BiNiPuO₆ in P-31c, #163 was studied in r²SCAN+U, where its abs(C_Q) for Ni equals 4.13 MHz, its highest-frequency Ni NQR line equals 2.06 MHz, its EFG V_zz (O) equals -5.35 ×10²¹ V/m², its asymmetry parameter of the electric field gradient at O equals 0.80, its abs(C_Q) for O equals 3.31 MHz and its highest-frequency O NQR line equals 0.905 MHz.
Ti₂Nb₅Ru in Pbam, #55 was studied in r²SCAN, where its abs(C_Q) for Ru equals 80.4 MHz and its highest-frequency Ru NQR line equals 22.9 MHz.
Within r²SCAN, HfNb2Mo in Immm is found to have an abs(C_Q) for Nb of 9.06 MHz, a highest-frequency Nb NQR line of 1.50 MHz, an EFG V_zz (Mo) of -1.80 ×10²¹ V/m², an asymmetry parameter of the electric field gradient at Mo of 0.93, an abs(C_Q) for Mo of 0.958 MHz and a highest-frequency Mo NQR line of 0.256 MHz.
InAlN2 in Pmc21 was studied in r²SCAN, where its abs(C_Q) for Al equals 2.98 MHz and its highest-frequency Al NQR line equals 0.815 MHz.
Within r²SCAN, Sr₃Zn₂In₂ in C2/m, #12 is found to have an abs(C_Q) for In of 229 MHz and a highest-frequency In NQR line of 35.8 MHz.
Within r²SCAN+U, Ba₂SrCo₂O₆ in R-3m, #166 is found to have an abs(C_Q) for Sr of 90.1 MHz, a highest-frequency Sr NQR line of 15.0 MHz, an EFG V_zz (Co) of 10.4 ×10²¹ V/m², an asymmetry parameter of the electric field gradient at Co of 0.01, an abs(C_Q) for Co of 105 MHz and a highest-frequency Co NQR line of 22.6 MHz.
Within r²SCAN+rVV10, Ba₆BiS₂I₃ in C2/m, #12 is found to have an abs(C_Q) for S of 1.54 MHz and a highest-frequency S NQR line of 0.773 MHz.
Within r²SCAN+rVV10, C₁₂H₁₅ClO₃S in C2, #5 is found to have an abs(C_Q) for Cl of 68.9 MHz and a highest-frequency Cl NQR line of 34.5 MHz.